compound & theory & remark & log10 of the forward rate constant in s⁻¹ (200 °C) & log10 of the forward rate constant in s⁻¹ (300 °C) & log10 of the forward rate constant in s⁻¹ (400 °C) & log10 of the backward rate constant in s⁻¹ (300 °C, per site at unit coverages) \\
\hline
dissociation step *Al(CH3)2 → *Al(CH3) + *CH3 on the (10-15) facet of Ru & harmonic transition-state theory on RPBE//rev-vdW-DF2 & - & 12.7 & 12.7 & 12.7 & 5.5 \\
dissociation step *CHC(C)CH → *CHCC + *CH on the (111) facet of Mo & harmonic transition-state theory on r²SCAN+rVV10//rev-vdW-DF2 & the same calculation in rev-vdW-DF2 missed its lab check on barriers; the barrier may be too low, as DFT didn't follow the whole path & 5.5 & 6.9 & 7.9 & 2.9 \\